According to DFT (LDA), CuAgHgSiTe4 (I-4) has a bulk modulus K of 56 GPa.
At the SevenNet-0 (machine-learned potential) level, potassium silver zinc sulfide (KAgZn3S4) (Cm) shows a bulk modulus K of 39 GPa.